## TaP (tantalum phosphide) [I41md], -1.6% uniaxial strain along [110]
PET-MAD-S 1.6+D3(BJ) (machine-learned potential) results
lowest zone-centre optic mode frequency (negative when imaginary): 134.1 cm^-1

## Hf3PbO8 [I-42m]
SevenNet-l3i5 (machine-learned potential) results
average volume per atom: 12 Å3/atom

## Ti3NbN4 [Pm-3m]
r²SCAN results
bulk modulus B_0: 302 GPa

## Sr2Zn3Ge [Pmm2]
PET-OMat-S (machine-learned potential) results
bulk modulus B_0: 37 GPa

## GeS2 (germanium disulfide) [P3121], -1.5% biaxial strain in the (0001) plane
HSE results
computed VBM–CBM gap: 3.0 eV
expt.: unstrained GeS2 (amorphous, glass): optical gap 3.2 eV (approximate)

## Pb2TiS3Se3 [P3m1], on the lattice of Sn2TiS3Se3
rVV10 results
remark: without LO-TO splitting
highest-frequency Γ mode without LO–TO splitting: 279 cm^-1

## CsMg4Sb3 [P4/mmm]
MACE-MPA-0 (machine-learned potential) results
Voigt–Reuss–Hill shear modulus: 13.19 GPa
Hill Young's modulus E_H: 33.64 GPa
C11: 48.58 GPa
C12: 16.35 GPa
C13: 14.48 GPa
C33: 38.39 GPa

## Ir5Pt [Cmmm], +1% biaxial strain in the (001) plane
r2SCAN+SOC results
density of states within about 0.2 eV of the Fermi energy: 0.982 states/eV per atom

## Na2TlInCl4 [P2/m]
GGA-PBEsol results
remark: doubtful
directional harmonic mean hole mass ⟨1/m_h*⟩⁻¹: 1.078 m0

## Nb3V2Cr [Cmmm], +3.6% biaxial strain in the (001) plane
PET-MAD-S 1.6 (machine-learned potential) results
E_strain: 27.89 meV per atom
mean in-plane stress σ_∥ (positive = tensile): 7.947 GPa

## OsRuFe2P8 [C2/m]
r²SCAN results
computed VBM–CBM gap: 0.6 eV

## AuAgSe4 [P2/c]
vdW-DF3-opt2 results
ΔH_f: -0.1 eV atom⁻¹